{"formula": "the aqueous cleavage of the In-O bond of In(OH)2(H2O)-OSn(OH)3 (a cluster model of an oxide of In, Ga, Zn or Sn, such as IGZO or ITO) by OH⁻", "case": "3 further explicit waters, etchant at 1 mol/L, hydrolysis", "xc": "ωB97M-V/C-PCM//B3LYP-D4", "remark": "this method missed its lab check; the change with temperature is unreliable; the metal has fewer neighbors than in many solids, so may react far more easily than its film; the metal may hold too few waters; ωB97M-V's barriers on metals are below measured ones; forms with a further bridge, which can be much lower, were left out", "log₁₀(k_TST/s⁻¹) per bond (80 °C, [etchant] = 1 M)": 5.9}
{"formula": "aqueous oxidation of the Si-Si bond of SiH(OSiH3)(SiH3)-SiH3 (a cluster model of silicon's native oxide) by peracetic acid", "case": "stepwise oxidation mechanism, 3 additional explicit waters, etchant concentration 1 mol/L", "xc": "ωB97M-V/C-PCM//B3LYP-D4", "remark": "this method missed its lab check; the change with temperature is unreliable", "log₁₀(k_TST/s⁻¹) per bond (80 °C, [etchant] = 1 M)": -4.1}
{"formula": "aqueous cleavage of the Si-O bond of Si(CH2Cl)(OH)2-OSiH3 (a cluster model of a low-k film or a silane's monolayer) by H3PO4", "case": "1 M etchant, 3 more waters treated explicitly, associative channel", "xc": "PBE0-D3(BJ)/SMD//B3LYP-D4", "remark": "this method missed its lab check; the change with temperature is unreliable", "log₁₀(k_TST/s⁻¹) per bond (80 °C, [etchant] = 1 M)": 0.3, "log₁₀(k_TST/s⁻¹) per bond (160 °C, [etchant] = 1 M)": 0.5}
{"formula": "breaking of the Si–N bond by two molecules of aqueous HF in a Si(NH₂)₂F-NHSiH₃ cluster representing silicon nitride", "case": "associative mechanism, 3 additional explicit waters, preformed etchant complex at 1 mol/L", "xc": "r2SCAN-D4/SMD//B3LYP-D4", "remark": "this method missed its lab check; the change with temperature is unreliable; probably overstates the barrier, as another protonated group would leave first; ωB97M-V's Si-N barriers are far below those from measured etch rates", "decadic logarithm of the Eyring–Polanyi rate per bond in s⁻¹ at 80 °C with the pre-formed etchant complex at 1 mol dm⁻³": 5.0}
{"formula": "wet-etch step in which aqueous H₂F₃⁻ breaks the Si-O bond of the SiO₂ cluster model Si(OH)₂F-OSi(OH)₃", "case": "1 M etchant, 3 more waters treated explicitly, associative channel", "xc": "r2SCAN-D4/SMD//B3LYP-D4", "remark": "this method missed its lab check; the change with temperature is unreliable", "log₁₀(k_TST/s⁻¹) per bond (80 °C, [etchant] = 1 M)": 8.5}
{"formula": "aqueous cleavage of the Si-O bond of Si(C3H7)(OH)2-OSiH3 (a cluster model of a low-k film or a silane's monolayer) by OH⁻", "case": "1 M etchant, 3 more waters treated explicitly, associative channel", "xc": "LC-ωPBE-D3(BJ)/SMD//B3LYP-D4", "remark": "this method missed its lab check; the change with temperature is unreliable", "log₁₀(k_TST/s⁻¹) per bond (80 °C, [etchant] = 1 M)": 2.5}
{"formula": "reaction of HF with Al(OH)₂(H₂O)–SbH₂ (model compound for AlSb) that cleaves the Al–Sb linkage in aqueous solution", "case": "with 3 extra explicit water molecules and 1 M etchant, route where the new group first attaches to the metal", "xc": "r2SCAN-D4/SMD//B3LYP-D4", "remark": "this method missed its lab check; the change with temperature is unreliable; the metal has fewer neighbors than in many solids, so may react far more easily than its film; the metal may hold too few waters; ωB97M-V's barriers on metals are below measured ones", "log₁₀(k_TST/s⁻¹) per bond (80 °C, [etchant] = 1 M)": 7.2}
{"formula": "wet-etch step in which aqueous OH⁻ breaks the Si-Ge bond of the SiGe cluster model Si(GeH₃)F₂-GeH₃", "case": "1 M etchant, 3 more waters treated explicitly, associative channel", "xc": "PBE0-D3(BJ)/SMD//B3LYP-D4", "remark": "this method missed its lab check; the change with temperature is unreliable; rough, as its top isn't a saddle; ωB97M-V's barriers for Ge and SiGe are far above those from measured etch rates", "log₁₀(k_TST/s⁻¹) per bond (80 °C, [etchant] = 1 M)": 4.9}
{"formula": "Ga-O bond breaking by HF(aq) plus H₃O⁺(aq) in Ga₂O₃ modeled as a Ga(OH)₂(H₂O)-OGa(OH)₂(H₂O) cluster", "case": "microsolvated by 3 additional H2O, c(preassociated etchant) = 1 mol/L, entering ligand first adds to the metal center", "xc": "PBE0-D3(BJ)/SMD//B3LYP-D4", "remark": "this method missed its lab check; the change with temperature is unreliable; the metal has fewer neighbors than in many solids, so may react far more easily than its film; the metal may hold too few waters; ωB97M-V's barriers on metals are below measured ones; forms with a further bridge, which can be much lower, were left out", "decadic logarithm of the Eyring–Polanyi rate per bond in s⁻¹ at 80 °C with the pre-formed etchant complex at 1 mol dm⁻³": 5.9}
{"formula": "SiON wet-etch step in which HF and H₃O⁺ jointly cleave the Si-O bond of the model cluster Si(NHSiH₃)(OSiH₃)(OH)-OSiH₃ in water", "case": "associative mechanism, 3 additional explicit waters, preformed etchant complex at 1 mol/L", "xc": "ωB97M-V/C-PCM//B3LYP-D4", "remark": "this method missed its lab check; the change with temperature is unreliable", "decadic logarithm of the Eyring–Polanyi rate per bond in s⁻¹ at 80 °C with the pre-formed etchant complex at 1 mol dm⁻³": 7.1}
{"formula": "hydrolytic cleavage of the germanium–sulfur bond of the GeS₂ model compound GeH₂(OH)-SGeH₃ by H₃O⁺ in aqueous acid", "case": "3 more waters included explicitly, 1 mol dm⁻³ etchant, proceeds directly with no adduct", "xc": "LC-ωPBE-D3(BJ)/SMD//B3LYP-D4", "remark": "this method missed its lab check; the change with temperature is unreliable; probably too high, as the hydronium must stay beside the bond", "log₁₀(k_TST/s⁻¹) per bond (80 °C, [etchant] = 1 M)": -4.3, "log₁₀(k_TST/s⁻¹) per bond (160 °C, [etchant] = 1 M)": -2.9}
{"formula": "aqueous cleavage of the Hf-O bond of Hf(OH)3-OAl(OH)2(H2O) (a cluster model of doped or mixed HfO2) by water", "case": "hydrolysis in pure H₂O, 3 explicit waters in addition to the reactants", "xc": "ωB97M-V/C-PCM//B3LYP-D4", "remark": "this method missed its lab check; the change with temperature is unreliable; the metal has fewer neighbors than in many solids, so may react far more easily than its film; the metal may hold too few waters; ωB97M-V's barriers on metals are below measured ones; forms with a further bridge, which can be much lower, were left out", "log10 of the per-bond transition state theory rate in s⁻¹ at 80 °C in pure H2O": 0.1, "log10 of the per-bond transition state theory rate in s⁻¹ at 160 °C in pure H2O": 2.2}
{"formula": "aqueous oxidation of the Si-Si bond of SiH(OH)-SiH2 in the ring SiH(OH)(SiH2)3 (a cluster model of amorphous silicon) by HO2⁻", "case": "stepwise oxidation mechanism, 3 additional explicit waters, etchant concentration 1 mol/L", "xc": "r2SCAN-D4/SMD//B3LYP-D4", "remark": "this method missed its lab check; the change with temperature is unreliable", "log₁₀(k_TST/s⁻¹) per bond (80 °C, [etchant] = 1 M)": 8.8}
{"formula": "aqueous cleavage of the Si-C bond of Si(OH)3-C≡CH (a cluster model of a low-k film, as made or after a plasma) by OH⁻", "case": "1 M etchant, 3 more waters treated explicitly, associative channel", "xc": "DLPNO-CCSD(T)/CBS//B3LYP-D4 plus ωB97M-V/SMD solvation", "remark": "this method missed its lab check; the change with temperature is unreliable", "log₁₀(k_TST/s⁻¹) per bond (80 °C, [etchant] = 1 M)": 3.8}
{"formula": "Ge(OH)₃-OSiH₃ + F⁻(aq) (Ge–O cleavage, SiGe oxide cluster model)", "case": "1 M etchant, 3 more waters treated explicitly, associative channel", "xc": "r2SCAN-D4/SMD//B3LYP-D4", "remark": "this method missed its lab check; the change with temperature is unreliable", "log₁₀(k_TST/s⁻¹) per bond (80 °C, [etchant] = 1 M)": 5.0}
{"formula": "the aqueous cleavage of the Si-Si bond of Si(OH)F-Si on an edge of a ten-atom cage cut from silicon and capped with H, as on a (100) face (a cluster model of silicon) by HF2⁻", "case": "3 further explicit waters, etchant at 1 mol/L, associative path", "xc": "ωB97M-V/C-PCM//B3LYP-D4", "remark": "this method missed its lab check; the change with temperature is unreliable", "log₁₀(k_TST/s⁻¹) per bond (80 °C, [etchant] = 1 M)": 7.3}
{"formula": "hydrolysis of the Si–H bond of the silicon cluster model Si(SiH₃)₂(OH)-H in water", "case": "associative route in pure H₂O, 3 explicit waters in addition to the reactants", "xc": "r2SCAN-D4/SMD//B3LYP-D4", "remark": "this method missed its lab check; the change with temperature is unreliable", "log10 of the per-bond transition state theory rate in s⁻¹ at 80 °C in pure H2O": -0.6, "log10 of the per-bond transition state theory rate in s⁻¹ at 160 °C in pure H2O": 0.2}
{"formula": "the aqueous cleavage of the Si-H bond of Si(OSiH3)3-H (a cluster model of silicon's native oxide) by NH3", "case": "3 further explicit waters, etchant at 1 mol/L, associative path", "xc": "ωB97M-V/C-PCM//B3LYP-D4", "remark": "this method missed its lab check; the change with temperature is unreliable", "log₁₀(k_TST/s⁻¹) per bond (80 °C, [etchant] = 1 M)": -10.0}
{"formula": "the aqueous cleavage of the Si-O bond of Si(OCH3)2(CH2OC(O)(C(CH3)(=CH2)))-OCH3 by OH⁻", "case": "3 further explicit waters, etchant at 1 mol/L, associative path", "xc": "LC-ωPBE-D3(BJ)/SMD//B3LYP-D4", "remark": "this method missed its lab check; the change with temperature is unreliable", "log₁₀(k_TST/s⁻¹) per bond (80 °C, [etchant] = 1 M)": 1.9}
{"formula": "aqueous cleavage of the Sn-O bond of Sn(OH)3-OZn(OH)(H2O)2 (a cluster model of an oxide of In, Ga, Zn or Sn, such as IGZO or ITO) by F⁻", "case": "with 3 extra explicit water molecules and 1 M etchant, route where the new group first attaches to the metal", "xc": "r2SCAN-D4/SMD//B3LYP-D4", "remark": "this method missed its lab check; the change with temperature is unreliable; the metal has fewer neighbors than in many solids, so may react far more easily than its film; the metal may hold too few waters; ωB97M-V's barriers on metals are below measured ones; forms with a further bridge, which can be much lower, were left out", "log₁₀(k_TST/s⁻¹) per bond (80 °C, [etchant] = 1 M)": 4.6}
{"formula": "Si-F bond breaking on halogen-etched silicon with H2O as the attacking species (Si(SiH₃)₃-F cluster, aq.)", "case": "associative route in pure H₂O, 6 explicit waters in addition to the reactants", "xc": "ωB97M-V/C-PCM//B3LYP-D4", "remark": "this method missed its lab check; the change with temperature is unreliable", "log10 of the per-bond transition state theory rate in s⁻¹ at 80 °C in pure H2O": 0.9, "log10 of the per-bond transition state theory rate in s⁻¹ at 160 °C in pure H2O": 1.4}
{"formula": "reaction in which Br₂ in water oxidizes the germanium–tellurium bond of the GeTe model cluster GeH₂(OH)-TeGeH₃", "case": "stepwise oxidation mechanism, 3 additional explicit waters, etchant concentration 1 mol/L", "xc": "PBE0-D3(BJ)/SMD//B3LYP-D4", "remark": "this method missed its lab check; the change with temperature is unreliable; rough, as its top isn't a saddle", "log₁₀(k_TST/s⁻¹) per bond (80 °C, [etchant] = 1 M)": 7.7}
{"formula": "Si-O bond breaking by HF(aq) plus H₃O⁺(aq) in SiO₂ modeled as a SiF₃-OSiF₃ cluster", "case": "associative mechanism, 3 additional explicit waters, preformed etchant complex at 1 mol/L", "xc": "PBE0-D3(BJ)/SMD//B3LYP-D4", "remark": "this method missed its lab check; the change with temperature is unreliable; rough, as its top isn't a saddle", "decadic logarithm of the Eyring–Polanyi rate per bond in s⁻¹ at 80 °C with the pre-formed etchant complex at 1 mol dm⁻³": 4.2}
{"formula": "the aqueous cleavage of the Al-O bond of Al(OH)2(H2O)-OSi(OH)3 (a cluster model of a silicate of Al) by water", "case": "3 further explicit waters, in pure water, hydrolysis", "xc": "ωB97M-V/C-PCM//B3LYP-D4", "remark": "this method missed its lab check; the change with temperature is unreliable; the metal has fewer neighbors than in many solids, so may react far more easily than its film; the metal may hold too few waters; ωB97M-V's barriers on metals are below measured ones; forms with a further bridge, which can be much lower, were left out", "log10 of the per-bond transition state theory rate in s⁻¹ at 80 °C in pure H2O": 6.8, "log10 of the per-bond transition state theory rate in s⁻¹ at 160 °C in pure H2O": 6.8}
{"formula": "Hf-N cleavage by aqueous OH⁻ etchant on surface-oxidized Hf nitride (surface cluster model Hf(OH)₃-NH₂)", "case": "1 M etchant, +3 explicit H2O, hydrolytic cleavage", "xc": "PBE0-D3(BJ)/SMD//B3LYP-D4", "remark": "this method missed its lab check; the change with temperature is unreliable; the metal has fewer neighbors than in many solids, so may react far more easily than its film; the metal may hold too few waters; ωB97M-V's barriers on metals are below measured ones", "log₁₀(k_TST/s⁻¹) per bond (80 °C, [etchant] = 1 M)": 6.2}
{"formula": "hydrolytic cleavage of Si–H by liquid water in the Si(SiH₃)(SnH₃)(OH)–H cluster representing SiGeSn", "case": "3 additional explicit water molecules, pure water, direct pathway without an adduct", "xc": "ωB97M-V/C-PCM//B3LYP-D4", "remark": "this method missed its lab check; the change with temperature is unreliable", "log10 of the per-bond transition state theory rate in s⁻¹ at 80 °C in pure H2O": -6.0, "log10 of the per-bond transition state theory rate in s⁻¹ at 160 °C in pure H2O": -4.1}
{"formula": "reaction of HF with Sn(OH)₃–OSn(OH)₃ (model compound for SnO₂) that cleaves the Sn–O linkage in aqueous solution", "case": "with 2 extra explicit water molecules and 1 M etchant, route where the new group first attaches to the metal", "xc": "ωB97M-V/C-PCM//B3LYP-D4", "remark": "this method missed its lab check; the change with temperature is unreliable; the metal has fewer neighbors than in many solids, so may react far more easily than its film; the metal may hold too few waters; ωB97M-V's barriers on metals are below measured ones; forms with a further bridge, which can be much lower, were left out", "log₁₀(k_TST/s⁻¹) per bond (80 °C, [etchant] = 1 M)": 5.8}
{"formula": "HF₂⁻-induced Si–O bond scission in Si(OSiH₃)(CH₃)₂–OSiH₃ (low-k OSG cluster model) in aqueous solution", "case": "1 M etchant, 3 more waters treated explicitly, associative channel", "xc": "ωB97M-V/C-PCM//B3LYP-D4", "remark": "this method missed its lab check; the change with temperature is unreliable", "log₁₀(k_TST/s⁻¹) per bond (80 °C, [etchant] = 1 M)": -1.5}
{"formula": "cleavage by aqueous HF of the P–O bond in the PSG cluster model PO(OH)₂-OSi(OH)₃", "case": "1 M etchant, 3 more waters treated explicitly, associative channel", "xc": "r2SCAN-D4/SMD//B3LYP-D4", "remark": "this method missed its lab check; the change with temperature is unreliable", "log₁₀(k_TST/s⁻¹) per bond (80 °C, [etchant] = 1 M)": -2.6}
{"formula": "Si–Ge oxidation by HO₂⁻(aq) in SiGe modeled as the SiH₂(OH)-Ge(SiH₃)₃ cluster", "case": "stepwise oxidation mechanism, 3 additional explicit waters, etchant concentration 1 mol/L", "xc": "r2SCAN-D4/SMD//B3LYP-D4", "remark": "this method missed its lab check; the change with temperature is unreliable; ωB97M-V's barriers for Ge and SiGe are far above those from measured etch rates", "log₁₀(k_TST/s⁻¹) per bond (80 °C, [etchant] = 1 M)": 7.3}
{"formula": "the aqueous cleavage of the Si-N bond of Si(OH)3-NHCH3 (a cluster model of SiCN) by F⁻", "case": "3 further explicit waters, etchant at 1 mol/L, associative path", "xc": "ωB97M-V/C-PCM//B3LYP-D4", "remark": "this method missed its lab check; the change with temperature is unreliable; ωB97M-V's Si-N barriers are far below those from measured etch rates", "log₁₀(k_TST/s⁻¹) per bond (80 °C, [etchant] = 1 M)": 4.8}
{"formula": "HF₂⁻ attack on the germanium model cluster Ge(GeH₃)₂F-H in water with cleavage of the Ge–H bond", "case": "1 M etchant, 3 more waters treated explicitly, associative channel", "xc": "LC-ωPBE-D3(BJ)/SMD//B3LYP-D4", "remark": "this method missed its lab check; the change with temperature is unreliable; ωB97M-V's barriers for Ge and SiGe are far above those from measured etch rates", "log₁₀(k_TST/s⁻¹) per bond (80 °C, [etchant] = 1 M)": -7.7}